- Gd4Ni13C4 in Cmmm: r²SCAN g(EF) 0.40 per eV per atom
- Ca4Ga2Ge5 (calcium gallium germanide) in P2/m: r²SCAN g(EF) 0.23 per eV per atom
- Ru3RhGa4 in Pmmm: r²SCAN g(EF) 0.73 per eV per atom
- intermetallic Mn3FeCo4 in P4/mmm: r²SCAN g(EF) 0.64 per eV per atom
- ScAu5Zn6 in Immm: r²SCAN g(EF) 0.28 per eV per atom
- intermetallic CuAg9 in Pmmm: r²SCAN g(EF) 0.27 per eV per atom
- SrAu3Al2 in Pnma: r²SCAN g(EF) 0.39 per eV per atom
- HgBiSb (mercury bismuth antimonide) in P2_1/m: r2SCAN+rVV10 g(EF) 0.19 per eV per atom
- Ba7Au4O (barium gold oxide) in C2/m: r²SCAN g(EF) 0.73 per eV per atom
- SrMg2Pd in Cmcm: r²SCAN g(EF) 0.60 per eV per atom
- intermetallic Mg6Pt2Ag in P-3m1: r²SCAN g(EF) 0.35 per eV per atom
- Ba2Au5Ga in I4mm: r²SCAN g(EF) 0.38 per eV per atom